Calculated properties

r2SCAN+U+rVV10 shifted to the HSE06 gap gives TlAgCoBr4 (space group I-4) a refractive index at 589 nm (across c) of 2.08 and a refractive index at 589 nm (along c) of 1.94.